Formula & Symmetry & System & Theory & Electron affinity [eV] \\
\hline
Rb2PtI6 (1 1 1) & Fm-3m, no. 225 & RbI3 termination above Pt, from the bulk band edges & HSE06 & 4.93 \\